Simulation summary

[DFT-LDA] IrMn (space group P4/mmm, tetragonal), -1.2% (001) biaxial strain: magnetic moment per atom = 0.00 μB per atom
[DFT (PBE)] NiAs-type CrAs (space group P6₃/mmc, hexagonal): magnetic moment per atom = 1.13 μB per atom [experiment: CrAs (zincblende, F-43m): saturation moment per atom 1.5 μB (film, 300 K, epitaxial on GaAs(001), field in plane, SQUID magnetometry)]
[LAK] TiVFe2 (space group P4/mmm), +3.6% uniaxial strain along [001] (remark: doubtful): magnetic moment per atom = 0.28 μB per atom
[LAK] CrTiVN₃ (space group P-3m1, trigonal), at the lattice parameters of CrTiNbN₃: magnetic moment per atom = 0.72 μB per atom
[PBE+D3(BJ)] VPtS2Se2 (space group P3m1): magnetic moment per atom = 0.20 μB per atom
[HSE06 hybrid DFT] Ba₂SnRuO₆ (space group P4/mmm, tetragonal): magnetic moment per atom = 0.21 μB per atom
[r2SCAN+rVV10] ReSeTe (space group P-6m2, hexagonal): magnetic moment per atom = 0.23 μB per atom
[WC] MgGeFe₄O₈ (space group F-43m, cubic), AFM stacking of FM (001) layers: magnetic moment per atom = 0.00 μB per atom
[r2SCAN meta-GGA] CuFeMnO₄ (space group Cmcm, orthorhombic): magnetic moment per atom = 0.29 μB per atom
[DFT-LDA] Fe₃N₄ (space group Fd-3m, cubic), at the lattice parameters of Fe₃O₄: magnetic moment per atom = 0.16 μB per atom
[mBJ] CdCoF₄ (space group Cmmm, orthorhombic), at the lattice parameters of MgCoF₄: magnetic moment per atom = 0.50 μB per atom
[DFT-LDA] Li6CoSn2 (space group P-62m): magnetic moment per atom = 0.11 μB per atom
[r2SCAN meta-GGA] CoAgAl₂ (space group P4/mmm, tetragonal), -1.2% (001) biaxial strain: magnetic moment per atom = 0.15 μB per atom
[DFT (PBE)] IrRhCo₂ (space group R-3m, rhombohedral): magnetic moment per atom = 0.98 μB per atom
[HSE06 hybrid DFT] SrCaFeNbO₆ (space group F-43m, cubic) (remark: not the ground state): magnetic moment per atom = 0.50 μB per atom
[r2SCAN meta-GGA] FeGa₂Te₄ (space group P-42m, tetragonal), +2% (001) biaxial strain (remark: not the ground state): magnetic moment per atom = 0.57 μB per atom